According to r²SCAN, Sr3AsBr3 (Pm-3m) has a lowest optical phonon frequency at Γ (imaginary shown as negative) of 37.22 cm^-1, a lattice thermal conductivity (κxx + κyy + κzz)/3 at 300 K of 2.215 W m-1 K-1 and a lattice thermal conductivity (κxx + κyy + κzz)/3 at 300 K with one isotope per element of 2.225 W m-1 K-1.
At the PET-MAD-S 1.6+D3(BJ) (machine-learned potential) level, Ga9NAs8 (P31m) (+2.4% biaxial strain parallel to (10-10)) shows a strain energy of 11.38 meV atom⁻¹ and an average in-plane stress (tensile positive) of 3.538 GPa.
At the PBEsol level, InAlNSb (P3m1) shows an enthalpy of formation of 0.0 eV per atom.
At the PBEsol level, D022 VNi3 shows a phonon-limited basal-plane resistivity at 300 K of 14.12 μΩ-cm, a phonon-limited resistivity along the c axis at 300 K of 13.49 μΩ-cm, an electron-phonon coupling constant λ of 0.189 and an electronic mean free path ℓ at 300 K of 9.278 nm.
According to HSE06, NiAs-type SnCu (P6_3/mmc) (applied [0001]–[11-20] shear of +3%) has a near-Fermi-level density of states (DOS, window half-width ≈ 0.2 eV) of 0.269 states/eV per atom, a ⟨vF⟩ of 13.25 10⁵ m/s, a strain energy of 3.682 meV atom⁻¹ and a σ_shear of 1.915 GPa.
At the r²SCAN level, CrCo2GaC (P4/mmm) shows a cell length a of 3.768 Å, a c-axis length of 3.818 Å, a D_calc of 7.707 g/cm³, a mean nearest-neighbour distance of 2.045 Å and an average distance between Co and its 2 nearest neighbours of 1.884 Å.
At the LDA+SOC level, AuGeAs (P3m1) shows a calculated bandgap energy of 0.0 eV.
At the r²SCAN level, LuBrI2 (P2_1/m) (in the unit cell of LaBrI2) shows a static dielectric constant of 18.